First-principles data

Calculations on the zinc gallium sulfide ZnGa2S4 (space group P-42m) with HSE yield a mean electron effective mass of 0.23 m_e.
Calculations on the strontium nickel gallium germanide Sr2Ni4GaGe (space group Pmm2) (1/1 SL) with PET-OMat-S (machine-learned potential) yield a bulk modulus of 57 GPa.